Calculated properties

When the (11-20) surface of TiNb2MoN4 (P-6m2) (7.3 Å film) is calculated with PBE, the WF is 3.66 eV.
We ran PBEsol on the (110) InCr₂ surface (I4/mmm) (film 8.5 angstroms in thickness) and found that its WF is 4.71 eV.
We ran PBE on the (010) SnGe surface (Imm2) (H-capped slab of thickness 14.4 Å) and found that its WF is 4.47 eV.
When a (11-20) film of Si3C (about 8 Å thick) is calculated with PBE, the WF is 4.58 eV.